Calculated properties

Crystal & Space group & Case & Theory & Remark & Result \\
\hline
alpha-quartz SiO2 & #154 & C_O–F_i complex, charge +1, C1 symmetry, local vibrational mode: the highest of 2, mainly a stretch of F-C & RPBE at r2SCAN's lattice & its lab check passed, but had no case like this & harmonic vibrational wavenumber 1298 cm-1 \\
hydrogen-terminated silicon (100)-(2×1) with one hydrogen atom at each end of every dimer & - & band of the Si-H stretch of SiH bonded to three Si (8 modes per cell), in-plane cell area of 1.2 nm² & rev-vdW-DF2 & - & ω_harm (intensity-weighted mean) 2084 cm-1 \\